crystal; space group; system; functional; remark; result
alpha-boron suboxide; -; holes; HSE06+SOC; -; "peak thermoelectric power factor per relaxation time at 300 K 12 ×10¹⁰ W/(m K² s); peak thermoelectric power factor per relaxation time at 600 K 43 ×10¹⁰ W/(m K² s); peak thermoelectric power factor per relaxation time at 900 K 88 ×10¹⁰ W/(m K² s)"
tetragonal YBi(AsO4)2; I-4m2, #119; mobile electrons; HSE06+SOC; -; "peak thermoelectric power factor per relaxation time at 300 K 7.8 ×10¹⁰ W/(m K² s); peak thermoelectric power factor per relaxation time at 600 K 19 ×10¹⁰ W/(m K² s); peak thermoelectric power factor per relaxation time at 900 K 31 ×10¹⁰ W/(m K² s)"
triclinic BaSrLaBiO6; P-1, #2; holes; r2SCAN+SOC; -; "peak thermoelectric power factor per relaxation time at 300 K 11 ×10¹⁰ W/(m K² s); peak thermoelectric power factor per relaxation time at 600 K 19 ×10¹⁰ W/(m K² s); peak thermoelectric power factor per relaxation time at 900 K 23 ×10¹⁰ W/(m K² s)"
orthorhombic CaAgSb; Pnma, #62; holes; HSE06+SOC; -; "peak thermoelectric power factor per relaxation time at 600 K for a thermopower magnitude of 100 μV/K or more 5.1 ×10¹⁰ W/(m K² s); peak thermoelectric power factor per relaxation time at 900 K for a thermopower magnitude of 100 μV/K or more 12 ×10¹⁰ W/(m K² s)"
orthorhombic zinc monoantimonide; -; holes; r2SCAN+SOC; The undoped crystal's own electrons and holes change the coefficient by 10 μV/K or more up to 10¹⁹ per cm³ at 600 K and up to 10¹⁹ at 900 K, and the second set's often at heavier doping and lower temperature too. Those values, of which some even have their sign reversed, hang on the gap, and on giving electrons and holes the same relaxation time. r2SCAN usually makes a gap too narrow. HSE06 gives these bands a gap of 0.57 eV; "peak thermoelectric power factor per relaxation time at 300 K 4.3 ×10¹⁰ W/(m K² s); peak thermoelectric power factor per relaxation time at 600 K 11 ×10¹⁰ W/(m K² s); peak thermoelectric power factor per relaxation time at 900 K 21 ×10¹⁰ W/(m K² s)"
monoclinic YSc3S6; P2_1/m, #11; mobile electrons; r2SCAN+SOC; The undoped crystal's own electrons and holes change the coefficient by 10 μV/K or more up to 10¹⁸ per cm³ at 900 K, and the second set's often at heavier doping and lower temperature too. Those values hang on the gap, and on giving electrons and holes the same relaxation time. r2SCAN usually makes a gap too narrow. HSE06 gives these bands a gap of 1.55 eV; "peak thermoelectric power factor per relaxation time at 300 K 4.7 ×10¹⁰ W/(m K² s); peak thermoelectric power factor per relaxation time at 600 K 10 ×10¹⁰ W/(m K² s); peak thermoelectric power factor per relaxation time at 900 K 14 ×10¹⁰ W/(m K² s)"
MgAsS3; C2/m; electrons; HSE06+SOC; -; "peak thermoelectric power factor per relaxation time at 300 K 15 ×10¹⁰ W/(m K² s); peak thermoelectric power factor per relaxation time at 600 K 39 ×10¹⁰ W/(m K² s); peak thermoelectric power factor per relaxation time at 900 K 62 ×10¹⁰ W/(m K² s)"
olivine-type Mg2GeS4; -; mobile electrons; HSE06+SOC; -; peak thermoelectric power factor per relaxation time at 300 K for a thermopower magnitude of 100 μV/K or more 7.5 ×10¹⁰ W/(m K² s)
trigonal BaAgScF6; P-31c, #163; mobile electrons; r2SCAN+SOC; -; "peak thermoelectric power factor per relaxation time at 300 K 3.3 ×10¹⁰ W/(m K² s); peak thermoelectric power factor per relaxation time at 600 K 9.1 ×10¹⁰ W/(m K² s); peak thermoelectric power factor per relaxation time at 900 K 16 ×10¹⁰ W/(m K² s)"
orthorhombic La2NCl3; Ibam, #72; holes; HSE06+SOC; -; "peak thermoelectric power factor per relaxation time at 300 K 10 ×10¹⁰ W/(m K² s); peak thermoelectric power factor per relaxation time at 600 K 18 ×10¹⁰ W/(m K² s); peak thermoelectric power factor per relaxation time at 900 K 20 ×10¹⁰ W/(m K² s)"
Ag3TaTe4; P-43m; holes; HSE06+SOC; -; "peak thermoelectric power factor per relaxation time at 300 K 6.8 ×10¹⁰ W/(m K² s); peak thermoelectric power factor per relaxation time at 600 K 21 ×10¹⁰ W/(m K² s); peak thermoelectric power factor per relaxation time at 900 K 35 ×10¹⁰ W/(m K² s)"
cubic TlPd3O4; Fm-3m, #225; holes; HSE06+SOC; -; "peak thermoelectric power factor per relaxation time at 300 K 9.6 ×10¹⁰ W/(m K² s); peak thermoelectric power factor per relaxation time at 600 K 21 ×10¹⁰ W/(m K² s); peak thermoelectric power factor per relaxation time at 900 K 27 ×10¹⁰ W/(m K² s)"
orthorhombic In2Ga3As3S3; Pmm2, #25; mobile electrons; r2SCAN+SOC; -; "peak thermoelectric power factor per relaxation time at 300 K for a thermopower magnitude of 100 μV/K or more 1.4 ×10¹⁰ W/(m K² s); peak thermoelectric power factor per relaxation time at 600 K for a thermopower magnitude of 100 μV/K or more 3.9 ×10¹⁰ W/(m K² s); peak thermoelectric power factor per relaxation time at 900 K for a thermopower magnitude of 100 μV/K or more 14 ×10¹⁰ W/(m K² s)"
tetragonal Cu2AlBSe4; I-4, #82; mobile electrons; r2SCAN+SOC; -; "peak thermoelectric power factor per relaxation time at 300 K 17 ×10¹⁰ W/(m K² s); peak thermoelectric power factor per relaxation time at 600 K 51 ×10¹⁰ W/(m K² s); peak thermoelectric power factor per relaxation time at 900 K 81 ×10¹⁰ W/(m K² s)"
monoclinic MgCdS2; Cm, #8; holes; r2SCAN+SOC; -; peak thermoelectric power factor per relaxation time at 300 K for a thermopower magnitude of 100 μV/K or more 15 ×10¹⁰ W/(m K² s)
α-tin monosulfide; Pnma, #62; mobile electrons; HSE06+SOC; -; peak thermoelectric power factor per relaxation time at 900 K for a thermopower magnitude of 100 μV/K or more 19 ×10¹⁰ W/(m K² s)
trigonal LaAgZnAs2; P3m1, #156; mobile electrons; HSE06+SOC; -; "peak thermoelectric power factor per relaxation time at 300 K 18 ×10¹⁰ W/(m K² s); peak thermoelectric power factor per relaxation time at 600 K 55 ×10¹⁰ W/(m K² s); peak thermoelectric power factor per relaxation time at 900 K 95 ×10¹⁰ W/(m K² s)"
yavapaiite-type BaGe(PO4)2; -; mobile electrons; HSE06+SOC; -; "peak thermoelectric power factor per relaxation time at 300 K for a thermopower magnitude of 100 μV/K or more 3.3 ×10¹⁰ W/(m K² s); peak thermoelectric power factor per relaxation time at 600 K for a thermopower magnitude of 100 μV/K or more 18 ×10¹⁰ W/(m K² s)"
tetragonal Pb9TiO11; P4, #75; holes; r2SCAN+SOC; -; "peak thermoelectric power factor per relaxation time at 300 K 7.0 ×10¹⁰ W/(m K² s); peak thermoelectric power factor per relaxation time at 600 K 11 ×10¹⁰ W/(m K² s); peak thermoelectric power factor per relaxation time at 900 K 15 ×10¹⁰ W/(m K² s)"
rhombohedral MgTiN2; R-3m, #166; holes; HSE06+SOC; -; "peak thermoelectric power factor per relaxation time at 300 K for a thermopower magnitude of 100 μV/K or more 8.7 ×10¹⁰ W/(m K² s); peak thermoelectric power factor per relaxation time at 600 K for a thermopower magnitude of 100 μV/K or more 32 ×10¹⁰ W/(m K² s)"
ErAgGe; P-62m; electrons; HSE06; -; "peak thermoelectric power factor per relaxation time at 300 K 1.8 ×10¹⁰ W/(m K² s); peak thermoelectric power factor per relaxation time at 600 K 5.8 ×10¹⁰ W/(m K² s); peak thermoelectric power factor per relaxation time at 900 K 11 ×10¹⁰ W/(m K² s)"
tetragonal barium holmium tantalate (Ba2HoTaO6); I4/m, #87; holes; r2SCAN+SOC; -; "peak thermoelectric power factor per relaxation time at 300 K 37 ×10¹⁰ W/(m K² s); peak thermoelectric power factor per relaxation time at 600 K 63 ×10¹⁰ W/(m K² s); peak thermoelectric power factor per relaxation time at 900 K 75 ×10¹⁰ W/(m K² s)"
monoclinic La2Ti2O5Se2; C2/m, #12; holes; HSE06+SOC; -; peak thermoelectric power factor per relaxation time at 900 K for a thermopower magnitude of 100 μV/K or more 12 ×10¹⁰ W/(m K² s)
tetragonal AgZn2GaTe4; I-42m, #121; holes; HSE06+SOC; -; "peak thermoelectric power factor per relaxation time at 300 K 5.6 ×10¹⁰ W/(m K² s); peak thermoelectric power factor per relaxation time at 600 K 16 ×10¹⁰ W/(m K² s); peak thermoelectric power factor per relaxation time at 900 K 30 ×10¹⁰ W/(m K² s)"
wurtzite MgSe; P63mc; holes; HSE06+SOC; -; "peak thermoelectric power factor per relaxation time at 300 K 7.5 ×10¹⁰ W/(m K² s); peak thermoelectric power factor per relaxation time at 600 K 22 ×10¹⁰ W/(m K² s); peak thermoelectric power factor per relaxation time at 900 K 42 ×10¹⁰ W/(m K² s)"
WO3; P-421m; electrons; r2SCAN+SOC; -; "peak thermoelectric power factor per relaxation time at 300 K 13 ×10¹⁰ W/(m K² s); peak thermoelectric power factor per relaxation time at 600 K 27 ×10¹⁰ W/(m K² s); peak thermoelectric power factor per relaxation time at 900 K 41 ×10¹⁰ W/(m K² s)"
tetragonal Cd2SeS; I-42d, #122; holes; HSE06+SOC; -; "peak thermoelectric power factor per relaxation time at 300 K 9.3 ×10¹⁰ W/(m K² s); peak thermoelectric power factor per relaxation time at 600 K 32 ×10¹⁰ W/(m K² s); peak thermoelectric power factor per relaxation time at 900 K 59 ×10¹⁰ W/(m K² s)"
ScGaAl2O6; C2/c; electrons; r2SCAN+SOC; -; "peak thermoelectric power factor per relaxation time at 300 K 12 ×10¹⁰ W/(m K² s); peak thermoelectric power factor per relaxation time at 600 K 23 ×10¹⁰ W/(m K² s); peak thermoelectric power factor per relaxation time at 900 K 31 ×10¹⁰ W/(m K² s)"
orthorhombic Sr3Hf2O7; Ccce, #68; mobile electrons; r2SCAN+SOC; -; "peak thermoelectric power factor per relaxation time at 300 K 11 ×10¹⁰ W/(m K² s); peak thermoelectric power factor per relaxation time at 600 K 34 ×10¹⁰ W/(m K² s); peak thermoelectric power factor per relaxation time at 900 K 62 ×10¹⁰ W/(m K² s)"
triclinic CaZnSi3O8; P-1, #2; holes; r2SCAN+SOC; The holes are so heavy that they may hop rather than move in bands, which the calculation assumes; "peak thermoelectric power factor per relaxation time at 300 K 7.2 ×10¹⁰ W/(m K² s); peak thermoelectric power factor per relaxation time at 600 K 7.8 ×10¹⁰ W/(m K² s); peak thermoelectric power factor per relaxation time at 900 K 7.0 ×10¹⁰ W/(m K² s)"
half-Heusler ScRhTe; -; holes; HSE06+SOC; -; "peak thermoelectric power factor per relaxation time at 300 K 4.9 ×10¹⁰ W/(m K² s); peak thermoelectric power factor per relaxation time at 600 K 18 ×10¹⁰ W/(m K² s); peak thermoelectric power factor per relaxation time at 900 K 37 ×10¹⁰ W/(m K² s)"
Al2SnS4; Cccm; electrons; r2SCAN+SOC; -; peak thermoelectric power factor per relaxation time at 300 K for a thermopower magnitude of 100 μV/K or more 5.3 ×10¹⁰ W/(m K² s)